Calculated properties

formula; space group; case; theory; defect formation energy of the +1 charge state for E_F at the valence band edge [eV]; defect formation energy of the 0 charge state for E_F at the valence band edge [eV]
BeCdGe2P4; I-4, tetragonal; Mn-on-Ge substitution (Mn_Ge), Wyckoff position 2d (0, 0.5, 0.75), growth conditions most favorable for the defect; r2SCAN with HSE06 band edges; 0.95; 0.97